{"compound": "gaseous ZrCl3(hfac)⁺", "system": "doublet, cation of: trichloro(hexafluoroacetylacetonato)zirconium", "method": "ωB97X-D3(BJ)", "highest Hirshfeld spin population on one Cl atom": 0.50, "Hirshfeld spin population on the hexafluoroacetylacetonato ligand": 0.00}